Calculated properties

When CrSeBr [#109] is calculated with DFT-PBE, the enthalpy of formation is -0.65 eV per atom.
We ran r2SCAN+U on Li3Fe2O5 [#12] and found that its enthalpy of formation is -1.87 eV per atom.
We ran DFT-r2SCAN on LaOsC2 [Cc] and found that its mean atomic volume is 15.1 Å3/atom.
When CaAgBi [#186] is calculated with DFT-r2SCAN, the shear elastic modulus is 26 GPa and the Young's modulus of elasticity is 67 GPa.
We ran DFT-r2SCAN on a (1 1 0) slab of L12 LaTl3 [#221] and found that its E_vac − E_F is 3.64 eV.
We ran r2SCAN+rVV10 on TlHg2SbTe4 [R-3m] and found that its bulk elastic modulus is 38 GPa.
When Y2CuO4 [#139] is calculated with DFT-r2SCAN, the weight fraction released as O2 in the first step is 5.2 %.
When LiAgO2 [#53] is calculated with DFT-HSE06, the calculated band gap E_g is 2.25 eV.
When CsMnAuSe2 [Cmme] is calculated with r2SCAN+rVV10, the enthalpy of formation is -0.95 eV per atom.
We ran r2SCAN+rVV10 on KLaAuSb [#216] and found that its enthalpy of formation is -0.78 eV per atom.
When CaTm2O4 [#227] is calculated with r2SCAN+rVV10 (remark: 4f moments left out), the net magnetic moment μ is 0.00 μ_B/atom.
We ran DFT-r2SCAN on LaRu2B2 [#70] (no spin) and found that its bulk elastic modulus is 177 GPa.
We ran r2SCAN+rVV10 on Rb2LuInBr6 [P21] and found that its mean atomic volume is 35.6 Å3/atom.
We ran r2SCAN+U on Fe2CrO4 [#115] and found that its mean atomic volume is 10.8 Å3/atom.
When V3CrSiB4 [#59] (no spin) is calculated with DFT-PBE, the density ρ is 5.51 g cm⁻³, the cohesive energy per atom is 6.21 eV per atom and the DOS at E_F is 0.32 per eV per atom.
When PuNiAl [P-62m] is calculated with DFT-r2SCAN, the maximum local magnetic moment is 4.67 Bohr magnetons, the spontaneous magnetization is 0.00 T, the abs(P(E_F)) is 0.0 % and the lowest energy among non-FM spin configurations, referenced to FM is -81 meV per magnetic atom.